Ti(NO$_{3}$)$_{4}$ (P2$_{1}$/c, No. 14) by G₀W₀@r²SCAN → calculated G0W0+SOC direct band gap 6.11 eV, calculated G₀W₀+SOC gap difference E$_{g}$(direct) − E$_{g}$(fundamental) 0.02 eV